Computed values

We ran r2SCAN+rVV10 on AgCs₃Se in P2₁/m, No. 11 and found that its E above hull is 51 meV/atom, its cohesion energy is 2.38 eV atom⁻¹ and its mass per unit volume is 4.59 g cm⁻³.
When La2Be2O5 in C2/c is calculated with r²SCAN, the single-crystal elastic constant C46 is -21.3 GPa.
We ran r2SCAN+rVV10 on GaPdBa₂ in R3m, No. 160 and found that its magnitude of CQ(Ga) is 20.9 MHz and its highest NQR transition frequency for Ga is 10.4 MHz.
We ran r2SCAN+rVV10 on PtOF₂ in Pca2₁, No. 29 and found that its electron occupation of the 5d subshell per platinum atom is 7.5, its occupied Pt 5d band center relative to the valence band maximum is -4.00 eV, its electron occupation of the 2p subshell per oxygen atom is 4.8, its occupied O 2p band center relative to the valence band maximum is -4.66 eV, its electron occupation of the 2p subshell per fluorine atom is 5.5 and its occupied F 2p band center relative to the valence band maximum is -3.83 eV.